Calculated properties

Calculations on R-3m CsICl2(01-12) on Amm2 BaTiO3(010) with r2SCAN+rVV10 with HSE06 band edges yield a VBO (film − the substrate) of 0.231 eV and a CBO (film − the substrate) of -0.0785 eV.
With r2SCAN+rVV10 with HSE06 band edges, we obtain for NaCl-type NaI(100)/rhombohedral Ba2NF(10-14) a VBO (film − the substrate) of -2.72 eV and a CBO (film − the substrate) of -0.0937 eV.
Calculations on orthorhombic GdScO3(100)/orthorhombic perovskite YScO3(100) with r2SCAN+rVV10 with HSE06 band edges (remark: 4f levels left out) yield a VBO (film − the substrate) of 0.0289 eV and a CBO (film − the substrate) of 0.00853 eV.
With r2SCAN+rVV10 with HSE06 band edges, we obtain for zircon-type CaCrO4(100)/hexagonal GaS(0001) a VBO (film − the substrate) of -2.49 eV and a CBO (film − the substrate) of -1.21 eV.
With r2SCAN+rVV10 with HSE06 band edges, we obtain for cubic RbI(100)/rhombohedral RbTmO2(10-14), coincidence cell 2 (remark: 4f levels left out) a VBO (film − the substrate) of -0.659 eV and a CBO (film − the substrate) of -1.17 eV.
Calculations on P3121 GeO2(10-10) on R-3 CaPtF6(01-12) with r2SCAN+rVV10 with HSE06 band edges yield a VBO (film − the substrate) of -0.454 eV and a CBO (film − the substrate) of 0.332 eV.
With r2SCAN+rVV10 with HSE06 band edges, we obtain for Fm-3m KCl(100) on P4/mmm K2PtCl4(001) a VBO (film − the substrate) of -1.60 eV and a CBO (film − the substrate) of 1.92 eV.
With r2SCAN+rVV10 with HSE06 band edges, we obtain for TiO2(112) (I41/amd)/tetragonal SrMoO4(001) a VBO (film − the substrate) of 0.850 eV and a CBO (film − the substrate) of -0.740 eV.
With r2SCAN+rVV10 with HSE06 band edges, we obtain for trigonal MgCl2(0001)/α-NaFeO2-type KBiS2(10-14), coincidence cell 2 a VBO (film − the substrate) of -3.96 eV and a CBO (film − the substrate) of 1.34 eV.
Calculations on cubic MgS(100)/monoclinic HfS3(001) with r2SCAN+rVV10 with HSE06 band edges yield a VBO (film − the substrate) of 0.843 eV and a CBO (film − the substrate) of 2.74 eV.
With r2SCAN+rVV10 with HSE06 band edges, we obtain for cubic NaF(100)/anti-Ruddlesden-Popper Na4OI2(001) a VBO (film − the substrate) of -3.69 eV and a CBO (film − the substrate) of 1.42 eV.
Calculations on cubic PbS(110)/cubic MnO(100) with r2SCAN+rVV10 with HSE06 band edges yield a VBO (film − the substrate) of 0.446 eV and a CBO (film − the substrate) of -2.12 eV.
With r2SCAN+rVV10 with HSE06 band edges, we obtain for hexagonal Na3Sb(0001)/cubic Ge(111) a VBO (film − the substrate) of -0.991 eV and a CBO (film − the substrate) of -0.774 eV.
Calculations on cubic SrTiO3(110)/tetragonal SnO2(110) with r2SCAN+rVV10 with HSE06 band edges yield a VBO (film − the substrate) of 0.927 eV and a CBO (film − the substrate) of 1.41 eV. Measurements on the interface of SnO2 with SrTiO3 find a valence band offset of 0.85 eV (SrTiO3's edge is the higher).
With r2SCAN+rVV10 with HSE06 band edges, we obtain for tetragonal MgF2(101)/rosiaite-type PbSb2O6(10-11), coincidence cell 2 a VBO (film − the substrate) of -3.11 eV and a CBO (film − the substrate) of 3.31 eV.
With r2SCAN+rVV10 with HSE06 band edges, we obtain for cubic LiCl(100)/tetragonal SrHCl(001) a VBO (film − the substrate) of -1.02 eV and a CBO (film − the substrate) of 1.84 eV.
With r2SCAN+rVV10 with HSE06 band edges, we obtain for P63mc ZnO(11-20) on R-3m Ba3V2O8(0001) a VBO (film − the substrate) of 0.889 eV and a CBO (film − the substrate) of -1.93 eV.
With r2SCAN+rVV10 with HSE06 band edges, we obtain for cubic ZnGa2O4(111)/orthorhombic SrCO3(001) a VBO (film − the substrate) of 0.988 eV and a CBO (film − the substrate) of -0.995 eV.
Calculations on Fm-3m BaO(100) on Fd-3m Si(111), fit 4 with r2SCAN+rVV10 with HSE06 band edges yield a VBO (film − the substrate) of -1.25 eV and a CBO (film − the substrate) of 0.865 eV.
Calculations on R-3m CdCl2(0001) on R-3c TeO3(10-11) with r2SCAN+rVV10 with HSE06 band edges yield a VBO (film − the substrate) of 0.922 eV and a CBO (film − the substrate) of 2.64 eV.
Calculations on α-Li2O(111)/hexagonal BN(0001) with r2SCAN+rVV10 with HSE06 band edges yield a VBO (film − the substrate) of 1.55 eV and a CBO (film − the substrate) of 2.70 eV.
Calculations on cubic ThO2(111)/trigonal Ac2O3(0001) with r2SCAN+rVV10 with HSE06 band edges yield a VBO (film − the substrate) of 0.0529 eV and a CBO (film − the substrate) of 1.20 eV.
With r2SCAN+rVV10 with HSE06 band edges, we obtain for B3 AlSb(110)/cubic Mg2Ge(110) a VBO (film − the substrate) of -0.469 eV and a CBO (film − the substrate) of 0.664 eV.
With r2SCAN+rVV10 with HSE06 band edges, we obtain for I41/amd TiO2(101) on F-43m ZnTe(110) a VBO (film − the substrate) of -3.08 eV and a CBO (film − the substrate) of -1.52 eV.